Computed values

According to PBE+D3(BJ), monoclinic ordered Cd0.5Zn0.5S (Pm) (+1.5% biaxial strain parallel to (001), zero out-of-plane strain) has an electron effective mass m* of 0.14 m_0.
At the DFT-PBEsol level, tetragonal PbZnSnSe4 (I-4) (-1% axial strain in the [001] direction) shows a volume of 30 Å^3/atom.
According to DFT (LDA), InC (Fm-3m) has a density of electronic states g(E) within roughly 0.2 eV on either side of the Fermi level of 0.491 states/eV per atom, an average band velocity magnitude at E_F of 8.176 10⁵ m/s, a G_Hill of 68.41 GPa, an E_Hill of 178.7 GPa, an elastic constant C11 of 263.1 GPa and an elastic constant C12 of 98.46 GPa.
At the PET-OMAD-S (machine-learned potential) level, Ta2TiVC4 (C2/m) (-2.4% uniaxial strain along [010]) shows a strain energy of 7.645 meV atom⁻¹ and an applied uniaxial stress (σ > 0 for tension) of -10.11 GPa.